First-principles data

Cs3NaPb4 (Cmcm); r2SCAN meta-GGA; centre of the most intense infrared absorption band 186 cm-1; IIR of the strongest band 113 km/mol; total infrared intensity 385 km/mol; frequency of the highest polar LO mode 191 cm-1